DFT results

When CuNiV₄O₁₂ (C2, monoclinic) is calculated with r2SCAN+U and HSE06, the elastic constant (C46) is -8.1 GPa. When HfTiO4 (P21212) is calculated with r²SCAN, the elastic constant (C11) is 319 GPa, the elastic constant (C12) is 180 GPa, the elastic constant (C13) is 186 GPa, the elastic constant (C22) is 354 GPa, the elastic constant (C23) is 133 GPa and the elastic constant (C33) is 313 GPa. We ran r2SCAN+U and HSE06 on YWO₄ (C2, monoclinic) and found that its elastic constant (C44) is 61.6 GPa, its elastic constant (C55) is 90.6 GPa, its elastic constant (C66) is 73.7 GPa, its elastic constant (C15) is -4.1 GPa, its elastic constant (C25) is -9.9 GPa and its elastic constant (C35) is -17.2 GPa. When digold trioxide (Fdd2, orthorhombic) is calculated with r²SCAN, the elastic constant (C44) is 48.3 GPa, the elastic constant (C55) is 36.6 GPa and the elastic constant (C66) is 66.2 GPa. We ran r²SCAN on SrLaInO₄ (Pca2₁, orthorhombic) and found that its elastic constant (C44) is 47.8 GPa, its elastic constant (C55) is 59.4 GPa and its elastic constant (C66) is 57.2 GPa. We ran r2SCAN+rVV10 and r2SCAN on ZrP2Se6 (R3) and found that its elastic constant (C15) is 2.6 GPa. We ran r²SCAN on Ca₂MgAsP (Cmc2₁, orthorhombic) and found that its elastic constant (C11) is 117 GPa, its elastic constant (C12) is 31.5 GPa, its elastic constant (C13) is 31.1 GPa, its elastic constant (C22) is 89.6 GPa, its elastic constant (C23) is 31.2 GPa and its elastic constant (C33) is 72.0 GPa. We ran r2SCAN+rVV10 and r2SCAN on ordered Mg₀.₅Cd₀.₅Se (Cm, monoclinic) and found that its elastic constant (C11) is 82.2 GPa, its elastic constant (C12) is 35.1 GPa, its elastic constant (C13) is 39.6 GPa, its elastic constant (C22) is 78.9 GPa, its elastic constant (C23) is 44.0 GPa and its elastic constant (C33) is 72.0 GPa. We ran r2SCAN+rVV10 and r2SCAN on smirnite (Bi₂O₂(TeO₃)) and found that its elastic constant (C11) is 82.1 GPa, its elastic constant (C12) is 35.2 GPa, its elastic constant (C13) is 33.7 GPa, its elastic constant (C22) is 93.5 GPa, its elastic constant (C23) is 36.5 GPa and its elastic constant (C33) is 106 GPa. We ran r²SCAN on CaB5O7F3 (Cmc21) and found that its elastic constant (C11) is 196 GPa, its elastic constant (C12) is 9.3 GPa, its elastic constant (C13) is 16.4 GPa, its elastic constant (C22) is 107 GPa, its elastic constant (C23) is 16.2 GPa and its elastic constant (C33) is 76.5 GPa. We ran r²SCAN on Ti3Pt4Sb4 (I-42m) and found that its elastic constant (C11) is 185 GPa, its elastic constant (C12) is 112 GPa, its elastic constant (C13) is 108 GPa, its elastic constant (C33) is 180 GPa, its elastic constant (C44) is 59.4 GPa and its elastic constant (C66) is 66.0 GPa. When Cu₂Ga₂Te₃Se (C2, monoclinic) is calculated with r2SCAN+rVV10 and r2SCAN, the elastic constant (C11) is 99.1 GPa, the elastic constant (C12) is 48.5 GPa, the elastic constant (C13) is 35.7 GPa, the elastic constant (C22) is 85.5 GPa, the elastic constant (C23) is 49.2 GPa and the elastic constant (C33) is 98.3 GPa.